DFT results

At the transition-state theory on rev-vdW-DF2//r2SCAN+rVV10 level, the reaction [C3H4F3S]* + MoCl5 → Cl* + [C3H4F3S]MoCl4 at a full inhibitor layer of CF3C2H4SH (bound by CF3C2H4SH → C3H4SF3* + ½ H2; 6.1 per nm²) on bare W(110) (1.48 nm² cell, gas at 10 Pa) (remark: not checked against measurements; from a constrained structure, not a true saddle; the top may be a constrained point on the way into the layer; with estimated vibrations) shows a log10 of the rate constant from the adsorbed state in s⁻¹ at 400 °C of -33.7.
At the transition-state theory on optB88-vdW//r2SCAN+rVV10 level, bis(cyclopentadienyl)dihydridomolybdenum adsorbed on a full inhibitor layer of acetic acid (bound by AcOH + NH2* → C2H3O2* + NH3; 4.3 per nm²), less one molecule per cell, on amorphous Si3N4 film surface with NH2 and NH site densities of 4.3 and 4.3 nm⁻², respectively (surface cell area 1.16 nm²) (remark: not checked against measurements; one patch of a glass that a learned potential made; the slab has a lower form; with estimated vibrations) shows an Arrhenius desorption activation energy of the intact molecule at 250 °C of 0.93 eV, a log10[k_des,mol (s⁻¹)] at 150 °C of 5.9, a log10[k_des,mol (s⁻¹)] at 250 °C of 8.1 and a log10[k_des,mol (s⁻¹)] at 350 °C of 9.5.